Formula; Space group; System; Theory; Result
alpha-aluminum oxide; -; aluminum-site vanadium, q = +1, S = 1/2, approximately C1 symmetry; r²SCAN on HSE06 geometries; "spin population summed over all Al atoms 0.01 electrons; spin population summed over all O atoms 0.03 electrons; spin population summed over all V atoms 0.96 electrons"
wurtzite AlN; P63mc; Mo on Al's site, charge -1, spin 2, about C1 symmetry; hybrid DFT (HSE06); "spin population summed over all Al atoms 0.42 electrons; spin population summed over all Mo atoms 2.87 electrons; spin population summed over all N atoms 0.71 electrons"